Calculated properties

We ran HSE06 on the silicon-silicon pair (SiHf–SiHf) in monoclinic HfO2 (P21/c, #14) (energetically preferred configuration in each charge state) (remark: not checked against measurements) and found that its lowest principal value of the elastic dipole (positive if it expands the crystal) (charge -2, Fermi level at the valence band top) is -11.5 eV, its middle principal value of the elastic dipole (positive if it expands the crystal) (charge -2, Fermi level at the valence band top) is 9.6 eV and its highest principal value of the elastic dipole (positive if it expands the crystal) (charge -2, Fermi level at the valence band top) is 13.5 eV.